When Ca6Sn3S10 (space group I-4m2) is calculated with r2SCAN meta-GGA, the formation enthalpy is -1.68 eV per atom.

We ran r2SCAN+U on BaFeO3 (space group P6_3mc) and found that its ρ is 6.11 g/cm³. As measured, BaFeO3 (perovskite type) has a density of 6.303 g/cm³ (X-ray cell volume).

We ran PBEsol+U+V (U and V by linear response) on MnSO4 (space group Cmcm) and found that its PBEsol+U+V band gap is 4.74 eV.

We ran r2SCAN meta-GGA on Ce2Co2In (space group P4/mbm) and found that its maximum local moment m_max is 1.12 μB, its saturation magnetization is 0.00 T and its absolute spin polarisation at the Fermi level is 41 %.

We ran r2SCAN+U on FePdCl6 (space group C2) and found that its net magnetic moment μ is 0.00 Bohr magnetons per atom.

We ran HSE06 hybrid DFT on La2LuCl9 (space group P6_3) and found that its net magnetic moment μ is 0.00 Bohr magnetons per atom.

We ran DFT (PBE) on ZrOF2 (space group P4/mmm) and found that its net magnetic moment μ is 0.00 Bohr magnetons per atom.

We ran r2SCAN meta-GGA on Li2CoNi3Ge2 (space group P-4m2) and found that its maximum local moment m_max is 1.27 μB, its saturation magnetization is 0.00 T, its absolute spin polarisation at the Fermi level is 0.0 % and its E(lowest non-FM order) − E(FM) is -24.8 meV per magnetic atom.